{"formula": "monoclinic ZrO2", "case": "Nb-F pair (Nb_Zr–F_i), charge +1, spin 1/2, about C1 symmetry, nucleus: Zr with 7 O at 2.05 to 2.28 Å, 3.03 Å from the atom with the most spin", "xc": "HSE06", "remark": "a lower, rearranged state exists; the isotropic part is numerically unsure by about 3 MHz; the isotropic part lacks core polarization", "smallest-magnitude principal value of the ⁹¹Zr hyperfine tensor [MHz]": 4.22, "⁹¹Zr hyperfine interaction tensor eigenvalue of second-largest magnitude [MHz]": 4.46, "A(⁹¹Zr) principal value (largest in magnitude) [MHz]": 4.91}